First-principles data

dipotassium ditungstate (K2W2O7) in P21/c, (0 1 0) face, 20.6 Å film
functional: DFT-r2SCAN
electron affinity χ: 3.19 eV

SnRu5Sc6 in Immm
functional: DFT-HSE06
computed bandgap: 0.00 eV

InTi5(10-10) surface in P-62m, 13.1 Å film
functional: DFT-HSE06
workfunction: 3.02 eV

Sn3Si7 in Imm2, neutral vacancy on the Sn sublattice (site 1 of 3), 30-atom cell, Sn-rich
functional: DFT-r2SCAN
ΔEf: 0.22 eV